First-principles data

Si2ON2 in Cmc21, Se on O's site, with the pure elements as reservoirs by rev-vdW-DF2 with HSE06 band edges (remark: not converged with the cell's size; not checked against measurements) => formation energy (EF = Eg/2) 4.87 eV, favoured charge state with the Fermi energy at the middle of the band gap 0.00 e